Calculations on Cl on O's site next to interstitial H in monoclinic ZrO2 in P21/c (charge +1, spin 1/2, on the O site with 3 Zr at a mean 2.09 Å, about C1 symmetry, nucleus: Cl with 3 Zr at 2.44 to 2.64 Å and 4 O at 2.65 to 2.81 Å, part of the defect, 2.44 Å from the atom with the most spin) with PBEsol on HSE06 geometries (remark: this charge is never the stable one) yield a quadrupolar coupling constant C_Q of chlorine-35 of 10.8 MHz and a site spin magnetisation (Voronoi-cell integration) of 0.018 electrons. Calculations on Cl on O's site next to Cl on O's site in α-Al2O3 in R-3c (charge +1, spin 1/2, about C1 symmetry, nucleus: Cl with 3 Al at 2.13 to 2.28 Å, part of the defect, 2.86 Å from the atom with the most spin) with DD-PBE0 on HSE06 geometries (remark: this charge is never the stable one) yield a quadrupolar coupling constant C_Q of chlorine-35 of -17.6 MHz and a site spin magnetisation (Voronoi-cell integration) of 0.000 electrons. Calculations on a Cl interstitial in diamond cubic Si in Fd-3m, No. 227 (charge 0, spin 1/2, about C2 symmetry, nucleus: Cl with 2 Si at 2.17 Å, part of the defect, 2.17 Å from the atom with the most spin) with r²SCAN on HSE06 geometries (remark: the cell is far too small for this state; sensitive to the k-mesh) yield a quadrupolar coupling constant C_Q of chlorine-35 of -34.6 MHz and a site spin magnetisation (Voronoi-cell integration) of 0.005 electrons. Calculations on the As-Cl pair (As_Si–Cl_C) in 4H-SiC (4H polytype, charge +1, spin 1/2, on the hexagonal site of C and the hexagonal site of Si, about Cs symmetry, nucleus: Cl with 3 Si at 2.20 to 2.45 Å, part of the defect, 2.45 Å from the atom with the most spin) with DD-PBE0 on HSE06 geometries yield a quadrupolar coupling constant C_Q of chlorine-35 of 23.0 MHz and a site spin magnetisation (Voronoi-cell integration) of 0.022 electrons.